| Crystal | Space group | System | Method | Result |
|---|---|---|---|---|
| Ga2Al2BP5 | R3m, rhombohedral | -4.5% strain along [11-20], no Poisson relaxation | DFT (PBE) | average nearest-neighbour interatomic distance 2.219 Å; minimum distance from P to its nearest neighbors 1.967 Å; maximum first-shell bond length around phosphorus 2.354 Å |
| Fe5CoS6 | P-3m1, trigonal | fixed Fe5CoSe6 cell | DFT (PBE) | average nearest-neighbour interatomic distance 2.496 Å; average distance from the S site to its 6 nearest neighbors 2.538 Å |